DFT results

## SnSi₃ (P3m1, trigonal), +1.6% biaxial strain parallel to (0001), zero out-of-plane strain
WC results
theoretical band gap: 0.0 eV

## WNb₂Mo₃Co₇ (R3m, rhombohedral)
r2SCAN results
remark: doubtful
volume: 13 Å³ per atom

## Co₂NCl (P3m1, trigonal)
PBEsol results
lattice constant a: 3.115 Å
lattice constant c: 5.838 Å
density: 5.662 g/cm³
mean distance to the nearest neighbour: 1.908 Å

## MoNi₂ (I4/mmm, tetragonal)
PBE results
volume: 12 Å³ per atom